First-principles data

PBE+D3(BJ) gives the (11-20) surface of wurtzite GaAs [P63mc] (8.1 Å film) an ionisation energy of 5.18 eV. In the lab, GaAs (F-43m) shows an ionisation energy of 5.47 eV (vacuum-cleaved surface).
optB88-vdW predicts that a (110) slab of indium bismuthide [F-43m, No. 216] (11.8 Å slab) has an ionisation energy of 4.22 eV.
HSE06@PBE predicts that a (100) slab of CsCNS [Pnma, No. 62] (7.9 Å slab) has an ionisation energy of 6.17 eV.
PBEsol gives a (010) slab of Ga3P2As [Cm, No. 8] (17.5 Å slab) an ionisation energy of 5.12 eV.
LDA gives the (11-20) surface of MgGeN2 [R3m] (4.8 Å film) an ionisation energy of 5.33 eV.
PBE+D3 predicts that a (100) slab of barium hydride chloride [P4/nmm, No. 129] (8.8 Å slab) has an ionisation energy of 4.97 eV.
vdW-DF2 predicts that a freestanding sheet of InGaSSe [Cm, No. 8] (1 monolayer) (remark: doubtful) has an ionisation energy of 6.24 eV.
PBE predicts that a (11-20) slab of SrPbTe2 [R-3m, No. 166] (7.1 Å slab) has an ionisation energy of 4.08 eV.